AlS (P6<sub>3</sub>/mmc), element: S | r2SCAN+D4 | S vacancy formation energy E<sub>vac</sub> at the surface 3.92 eV